DFT results

RbNa2SbO4 (space group I-42m), (100) surface, 8.9 Å film
functional: PBEsol
ionization energy: 6.30 eV

rubidium sodium selenide RbNaSe (space group P4/nmm, tetragonal), (100) slab, 12.0 Å film
functional: PBEsol+D3(BJ)
ionization energy: 3.79 eV

Cd2HgSe2Te (11-20) (space group P3m1, trigonal), 4.4 Å film
functional: r2SCAN
ionization energy: 5.68 eV

Ag2AuGaF6 (space group C2/m), (010) surface, 8.5 Å film
functional: r²SCAN+D3(BJ)-ATM
ionization energy: 6.78 eV

PbBiO2F (space group P21/m), (010) surface, 7.7 Å film
functional: r2SCAN
ionization energy: 5.22 eV

magnesium mercury sulfide MgHgS2 (space group Pna21, orthorhombic), (010) slab, 8.1 Å film
functional: HSE12s
ionization energy: 6.88 eV

GeP (germanium phosphide) (space group R-3m, rhombohedral), isolated sheet, 4 layers
functional: HISS
ionization energy: 5.43 eV

monoclinic indium niobate (010), 11.6 Å film
functional: HSE03
ionization energy: 7.87 eV

lanthanum zinc platinum oxide La2ZnPtO6 (space group R-3, rhombohedral), (11-20) slab, 8.5 Å film
functional: PBEsol
ionization energy: 5.48 eV

Mo2S2SeTe (space group C2/m, monoclinic), isolated sheet, 2 layers
functional: HSE06+D3
ionization energy: 5.99 eV

Ba2BiSbO6 (space group C2/m), (010) surface, 6.0 Å film
functional: r2SCAN
ionization energy: 5.36 eV

calcium indium nitride Ca3InN3 (space group Cmcm, orthorhombic), (001) slab, 5.0 Å film
functional: HISS
ionization energy: 4.24 eV

AgBi3O4Br2 (110) (space group Amm2, orthorhombic), 7.8 Å film
functional: HSE06
ionization energy: 5.88 eV

In2GaAsSb2 (100) (space group I-4m2, tetragonal), 11.0 Å film
functional: HSE06
ionization energy: 4.85 eV

strontium iron tantalum oxide Sr2FeTaO6, slab model of the (010) surface, about 11 Å thick
functional: PBEsol
remark: not the ground state
ionization energy: 4.69 eV

LiP (lithium monophosphide) (space group P21/c, monoclinic), (010) slab, 4.9 Å film
functional: r²SCAN+rVV10
ionization energy: 4.26 eV

barium silver aluminum hydride BaAgAlH6 (space group F-43m, cubic), (110) slab, 8.1 Å film
functional: PBEsol
ionization energy: 4.65 eV

AlSiO3 (10-10) (space group P-31m, trigonal), 12.3 Å film
functional: r2SCAN
ionization energy: 6.10 eV

HgP2 (space group P43212), (001) surface, 9.8 Å film
functional: HSE06
ionization energy: 5.11 eV

ScSbSeTe2 (space group C2/m), sheet, 2 layers
functional: HISS+SOC
ionization energy: 5.62 eV

CdInSbS (11-20) (space group R3m, rhombohedral), 4.4 Å film
functional: HSE06
ionization energy: 5.78 eV

LiO (lithium peroxide) (space group Pnma, orthorhombic), (110) slab, 7.9 Å film
functional: HSE12s
ionization energy: 5.95 eV

zirconium tin sulfide ZrSnS4 (space group P21, monoclinic), (100) slab, 18.7 Å film
functional: HSE12
ionization energy: 7.33 eV

yttrium lead telluride Y2PbTe4 (space group C2/m, monoclinic), (001) slab, 13.6 Å film
functional: HSE06
ionization energy: 5.82 eV